Calculated properties

K₂SSb₂SeTe₂ in P1, #1 was studied in PBEsol, where its minimum optical phonon frequency ω_min at the Γ point (imaginary modes negative) equals 32.57 cm-1.
Within SevenNet-0 (machine-learned potential), GaN₂SZr₄ in P6̄m2, #187 is found to have a minimum optical phonon frequency ω_min at the Γ point (imaginary modes negative) of 58.33 cm-1.
Within HSE06, RhSn₂ in I4/mcm, #140 (+2% biaxial strain in (001), no Poisson relaxation) is found to have a minimum optical phonon frequency ω_min at the Γ point (imaginary modes negative) of 80.40 cm-1.
Within LDA, As₂O₂Pt in R3̄m, #166 (under 3 GPa pressure) is found to have a minimum optical phonon frequency ω_min at the Γ point (imaginary modes negative) of 26.27 cm-1.
Ag₂Se₄SiSr in I4̄2m, #121 was studied in PBEsol, where its minimum optical phonon frequency ω_min at the Γ point (imaginary modes negative) equals -32.03 cm-1.
Within MEAM (force field), Ni₄Pt in I4/m, #87 (-3% uniaxial deformation along [110]) is found to have a minimum optical phonon frequency ω_min at the Γ point (imaginary modes negative) of 163.0 cm-1.
Within r2SCAN+D3(BJ), GePbS₆Se₂Zr₂ in Cm, #8 is found to have a minimum optical phonon frequency ω_min at the Γ point (imaginary modes negative) of 31.05 cm-1.
Within LDA, Bi2Te3-type In2Te3 in R-3m is found to have a minimum optical phonon frequency ω_min at the Γ point (imaginary modes negative) of 36.09 cm-1.
Within PBEsol, CsHgLiSe₂ in I4̄m2, #119 is found to have a minimum optical phonon frequency ω_min at the Γ point (imaginary modes negative) of 45.70 cm-1.
CdSe in R3m, #160 was studied in PET-MAD-S 1.6 (machine-learned potential), where its minimum optical phonon frequency ω_min at the Γ point (imaginary modes negative) equals 21.57 cm-1.
GeO₄Sn in P2/c, #13 was studied in PBEsol, where its minimum optical phonon frequency ω_min at the Γ point (imaginary modes negative) equals 146.5 cm-1, its average lattice thermal conductivity at 300 K equals 18.60 W/mK and its average lattice thermal conductivity of the isotopically pure crystal at 300 K equals 19.13 W/mK.
MgNa₂PbSe₄ in I4̄, #82 (under 1 GPa pressure) was studied in PET-OMAD-S (machine-learned potential) (remark: doubtful: it relaxed to a cell whose proportions differ from the given one's by over 8%), where its minimum optical phonon frequency ω_min at the Γ point (imaginary modes negative) equals 37.17 cm-1.